According to r2SCAN+D3(BJ), Mo3ReS8 (Imm2) has a density of states N(E) averaged over approximately E_F ± 0.4 eV of 0.258 states/eV per atom. According to GGA-PBEsol, V2CrTa3C6 (C2/m) (+2.4% biaxial strain in (100), no Poisson relaxation) has a density of states N(E) averaged over approximately E_F ± 0.4 eV of 0.484 states/eV per atom, a DOS spin polarization near E_F of 10.97 %, a largest local spin magnetic moment μ_spin of 1.684 μ_B and an average in-plane stress (σ_xx + σ_yy)/2 (tensile > 0) of 16.45 GPa. According to GGA-PBE, Ta2Si4C5Ge (P3m1) has a density of states N(E) averaged over approximately E_F ± 0.4 eV of 0.324 states/eV per atom. According to GGA-PBEsol, HfMn5O6 (P-6) (remark: not the ground state) has a density of states N(E) averaged over approximately E_F ± 0.4 eV of 0.665 states/eV per atom, a DOS spin polarization near E_F of 23.38 % and a largest local spin magnetic moment μ_spin of 4.171 μ_B. According to GGA-PBEsol, Nb5MoC3O3 (P3m1) (lattice parameters set to Nb5MoC3N3 values) has a density of states N(E) averaged over approximately E_F ± 0.4 eV of 0.481 states/eV per atom. At the GGA-PBEsol level, NaGe5 (P-421m) (+2% uniaxial strain along [110], other dimensions held) shows a density of states N(E) averaged over approximately E_F ± 0.4 eV of 0.209 states/eV per atom and a σ_uniaxial (tensile > 0) of 2.553 GPa. At the GGA-PBE level, ordered W0.5Mo0.5N (C2/m) (uniaxial strain ∥ [010]: +2.4%, transverse dimensions constant) shows a density of states N(E) averaged over approximately E_F ± 0.4 eV of 0.457 states/eV per atom. At the r²SCAN level, TaWN2 (Pmm2) (50% unlike-species pairs, Pmm2 ordering) shows a density of states N(E) averaged over approximately E_F ± 0.4 eV of 0.372 states/eV per atom.